First-principles data

We ran r²SCAN on Cd2 Ga1 Na1 S4 (I4̄2m) and found that its shear modulus G is 15.6 GPa, its Young's modulus E is 42.3 GPa, its negative ratio of transverse to axial strain is 0.36, its crystallographic density D_x is 3.82 g/cc, its bulk modulus B is 48.5 GPa and its universal anisotropy index A^U is 2.1. When calcium hexafluoroplatinate (R3̄) is calculated with r²SCAN, the shear modulus G is 14.3 GPa, the Young's modulus E is 34.0 GPa, the negative ratio of transverse to axial strain is 0.19, the crystallographic density D_x is 4.95 g/cc, the bulk modulus B is 15.4 GPa and the universal anisotropy index A^U is 6.8. In experiments on it, the density is 4.86 g/cm³ (LiSbF6 type, powder). We ran r²SCAN on La2 Mg1 O4 (Cmce) and found that its shear modulus G is 78.2 GPa, its Young's modulus E is 195 GPa, its negative ratio of transverse to axial strain is 0.25, its crystallographic density D_x is 6.32 g/cc, its bulk modulus B is 126 GPa and its universal anisotropy index A^U is 0.20. We ran r²SCAN on Ag1 Al2 Ca5 (I4/mcm) and found that its shear modulus G is 11.8 GPa, its Young's modulus E is 31.1 GPa, its negative ratio of transverse to axial strain is 0.32, its crystallographic density D_x is 2.45 g/cc, its bulk modulus B is 28.6 GPa and its universal anisotropy index A^U is 2.2. When Mo2 Rh1 (I4/mmm) is calculated with r²SCAN, the shear modulus G is 73.9 GPa, the Young's modulus E is 204 GPa, the negative ratio of transverse to axial strain is 0.38, the crystallographic density D_x is 10.9 g/cc, the bulk modulus B is 280 GPa and the universal anisotropy index A^U is 9.2. When C₂H₈Cl₅Hg₂N (P2₁/c) is calculated with r2SCAN+rVV10, the shear modulus G is 5.5 GPa, the Young's modulus E is 14.6 GPa, the negative ratio of transverse to axial strain is 0.32, the crystallographic density D_x is 3.82 g/cc, the bulk modulus B is 13.5 GPa and the universal anisotropy index A^U is 0.90. We ran r2SCAN+rVV10 on Ba2 Ge1 Rh2 Si1 (P4mm) and found that its shear modulus G is 21.3 GPa, its Young's modulus E is 53.0 GPa, its negative ratio of transverse to axial strain is 0.24, its crystallographic density D_x is 5.77 g/cc, its bulk modulus B is 26.6 GPa and its universal anisotropy index A^U is 4.5. We ran r²SCAN on spinel magnesium gallate and found that its shear modulus G is 85.3 GPa, its Young's modulus E is 222 GPa, its negative ratio of transverse to axial strain is 0.30, its crystallographic density D_x is 5.22 g/cc, its bulk modulus B is 186 GPa and its universal anisotropy index A^U is 1.0. As measured, it has a density of 5.298 g/cm³ (spinel, X-ray density) and a bulk modulus of 192 GPa (spinel, single crystal, 298 K, derived from measured elastic stiffnesses). We ran r²SCAN on Cu1 F6 Ir1 (P1̄) and found that its shear modulus G is 23.6 GPa, its Young's modulus E is 59.3 GPa, its negative ratio of transverse to axial strain is 0.26, its crystallographic density D_x is 6.32 g/cc, its bulk modulus B is 37.7 GPa and its universal anisotropy index A^U is 2.2. When Cl1 Ga1 O3 Sr2 (P4/nmm) is calculated with r²SCAN, the shear modulus G is 46.8 GPa, the Young's modulus E is 115 GPa, the negative ratio of transverse to axial strain is 0.23, the crystallographic density D_x is 4.98 g/cc, the bulk modulus B is 61.9 GPa and the universal anisotropy index A^U is 1.3. When Hf1 Y2 Zn6 (P6/mmm) is calculated with r²SCAN, the shear modulus G is 55.8 GPa, the Young's modulus E is 138 GPa, the negative ratio of transverse to axial strain is 0.24, the crystallographic density D_x is 7.42 g/cc, the bulk modulus B is 85.7 GPa and the universal anisotropy index A^U is 0.37. When SrSn(AsO4)2 (C2/m) is calculated with r²SCAN, the shear modulus G is 39.8 GPa, the Young's modulus E is 98.3 GPa, the negative ratio of transverse to axial strain is 0.24, the crystallographic density D_x is 4.69 g/cc, the bulk modulus B is 52.4 GPa and the universal anisotropy index A^U is 1.2. When Ca5 Rh2 (C2/c) is calculated with r²SCAN, the shear modulus G is 18.4 GPa, the Young's modulus E is 47.2 GPa, the negative ratio of transverse to axial strain is 0.29, the crystallographic density D_x is 3.43 g/cc, the bulk modulus B is 35.9 GPa and the universal anisotropy index A^U is 0.57. We ran r²SCAN on As2 Ca1 Co1 Mn1 (Cm) and found that its shear modulus G is 24.9 GPa, its Young's modulus E is 65.0 GPa, its negative ratio of transverse to axial strain is 0.31, its crystallographic density D_x is 5.02 g/cc, its bulk modulus B is 55.5 GPa and its universal anisotropy index A^U is 3.0. We ran r2SCAN+rVV10 on C₇H₁₄N₄O₅S (P1) and found that its shear modulus G is 11.0 GPa, its Young's modulus E is 28.7 GPa, its negative ratio of transverse to axial strain is 0.31, its crystallographic density D_x is 1.72 g/cc, its bulk modulus B is 23.1 GPa and its universal anisotropy index A^U is 3.6. We ran r²SCAN on Co1 Ga2 Y2 (C2/m) and found that its shear modulus G is 44.4 GPa, its Young's modulus E is 111 GPa, its negative ratio of transverse to axial strain is 0.25, its crystallographic density D_x is 6.05 g/cc, its bulk modulus B is 74.7 GPa and its universal anisotropy index A^U is 0.38. When La9In2Sn (P4/mmm) is calculated with r²SCAN, the shear modulus G is 23.7 GPa, the Young's modulus E is 58.8 GPa, the negative ratio of transverse to axial strain is 0.24, the crystallographic density D_x is 6.79 g/cc, the bulk modulus B is 37.9 GPa and the universal anisotropy index A^U is 0.26. When C1 O1 Zr4 (Pnc2) is calculated with r²SCAN, the shear modulus G is 77.8 GPa, the Young's modulus E is 201 GPa, the negative ratio of transverse to axial strain is 0.29, the crystallographic density D_x is 6.61 g/cc, the bulk modulus B is 161 GPa and the universal anisotropy index A^U is 0.16. We ran r²SCAN on F6 Sn1 Ti1 (Fm3̄m) and found that its shear modulus G is 14.9 GPa, its Young's modulus E is 41.0 GPa, its negative ratio of transverse to axial strain is 0.38, its crystallographic density D_x is 3.01 g/cc, its bulk modulus B is 55.9 GPa and its universal anisotropy index A^U is 15. We ran r²SCAN on Ag1 O3 Sr2 (Immm) and found that its shear modulus G is 50.6 GPa, its Young's modulus E is 130 GPa, its negative ratio of transverse to axial strain is 0.28, its crystallographic density D_x is 5.85 g/cc, its bulk modulus B is 92.4 GPa and its universal anisotropy index A^U is 1.2. We ran r²SCAN on YMg2Cu3 (P63/mmc) and found that its shear modulus G is 34.3 GPa, its Young's modulus E is 88.9 GPa, its negative ratio of transverse to axial strain is 0.29, its crystallographic density D_x is 5.17 g/cc, its bulk modulus B is 72.3 GPa and its universal anisotropy index A^U is 0.03. We ran r²SCAN on ScZnGa (P-6m2) and found that its shear modulus G is 68.9 GPa, its Young's modulus E is 165 GPa, its negative ratio of transverse to axial strain is 0.20, its crystallographic density D_x is 5.77 g/cc, its bulk modulus B is 88.6 GPa and its universal anisotropy index A^U is 0.31. When Ba3 O5 Sc2 Te1 (P4/mmm) is calculated with r²SCAN, the shear modulus G is 48.0 GPa, the Young's modulus E is 120 GPa, the negative ratio of transverse to axial strain is 0.25, the crystallographic density D_x is 5.62 g/cc, the bulk modulus B is 76.6 GPa and the universal anisotropy index A^U is 0.56. When Ba4ZnSi3 (Pmm2) is calculated with r²SCAN, the shear modulus G is 17.3 GPa, the Young's modulus E is 42.9 GPa, the negative ratio of transverse to axial strain is 0.24, the crystallographic density D_x is 4.40 g/cc, the bulk modulus B is 26.4 GPa and the universal anisotropy index A^U is 1.3.